crystal & space group & case & functional & result \\
\hline
Ni₂Zr₅(100) surface & C2/c, monoclinic & 7.6 Å thick & DFT (LDA) & electronic DOS in a window of about ±0.2 eV centered on the Fermi energy 1.101 states/eV per atom \\
Sn₆In₅ & C2/m, monoclinic & - & DFT-PBEsol & a 6.420 Å; b-axis length 11.79 Å; c 8.278 Å; calculated density 7.207 g/cm3; average nearest-neighbor distance ⟨d_NN⟩ 3.084 Å; β angle of the conventional unit cell 108.9 degrees \\